DFT results

With HSE, we obtain for Y2Se3 (C2/m) (biaxial ε∥ = +3%, (001) plane) a theoretical electronic band gap of 2.03 eV.

With PET-OMat-S (machine-learned potential), we obtain for SrAu2P (I-4m2) a heat of formation of -0.69 eV per atom.